Calculated properties

With r2SCAN+rVV10 on r2SCAN geometries, we obtain for one impact of a neutral 25 eV N atom on β-Si3N4(0001), bare and reconstructed (incident along the normal, aimed at a point 0.1 Å from the highest Si atom, on a line that passes 0.10 Å from Si 0.6 Å below the top and 1.66 Å from N at the top, slab at 0 K, at the moment of the greatest force on the projectile) (remark: not checked against measurements; one trajectory, not a mean) a PE vs. resting slab + distant projectile of 17.28 eV.

Calculations on one impact of a neutral 50 eV Ar atom on α-quartz SiO2(0001) with 9.7 geminal silanols per nm², after 9.7 exchanges per nm² of OH for Cl (incident along the normal, on a line that passes 1.93 Å from Cl 0.7 Å above the top and 0.54 Å from O 1.4 Å below the top, slab at 0 K, at the moment of the greatest force on the projectile) with PBEsol on r2SCAN geometries (remark: not checked against measurements; one trajectory, not a mean) yield a PE vs. resting slab + distant projectile of 19.26 eV.

Calculations on one impact of a neutral 25 eV Ar atom on hydroxylated monoclinic HfO2(-111) with 2.3 terminal OH and 2.3 bridging OH per nm², after 4.6 exchanges per nm² of OH for F (incident along the normal, on a line that passes 1.81 Å from O 0.2 Å below the top and 0.91 Å from O 1.0 Å below the top, slab at 0 K, at the moment of the greatest force on the projectile) with PBEsol on r2SCAN geometries (remark: not checked against measurements; one trajectory, not a mean) yield a PE vs. resting slab + distant projectile of 13.76 eV.

With r²SCAN, we obtain for one impact of a neutral 25 eV N atom on monolayer of MoS2 (incident along the normal, on a line that passes 1.44 Å from S at the top and 1.89 Å from S at the top, slab at 0 K, at the moment of the greatest force on the projectile) (remark: not checked against measurements; one trajectory, not a mean) a PE vs. resting slab + distant projectile of 3.58 eV.

With r2SCAN+rVV10 on r2SCAN geometries, we obtain for one impact of a neutral 25 eV Ne atom on Si(100)-(2×1) with F-saturated dimers (1 F on each dimer Si) (incident along the normal, on a line that passes 1.31 Å from Si 2.5 Å below the top and 0.63 Å from Si 3.9 Å below the top, slab at 0 K, at the moment of the greatest force on the projectile) (remark: not checked against measurements; one trajectory, not a mean) a PE vs. resting slab + distant projectile of 14.09 eV.

With r2SCAN+rVV10 on r2SCAN geometries, we obtain for one impact of a neutral 25 eV H atom on reconstructed F-terminated a-Al2O3 surface (incident along the normal, aimed at a point 0.1 Å from the highest Al atom, on a line that passes 0.84 Å from F 1.3 Å above the top and 0.10 Å from Al at the top, slab at 0 K, at the moment of the greatest force on the projectile) (remark: not checked against measurements; one trajectory, not a mean; a learned potential made the glass) a PE vs. resting slab + distant projectile of 21.25 eV.

With PBEsol on r2SCAN geometries, we obtain for one impact of a neutral 50 eV Ar atom on clean MgO(100) (incident along the normal, on a line that passes 0.62 Å from O at the top and 1.48 Å from Mg at the top, slab at 0 K, at the moment of the greatest force on the projectile) (remark: not checked against measurements; one trajectory, not a mean) a PE vs. resting slab + distant projectile of 15.70 eV.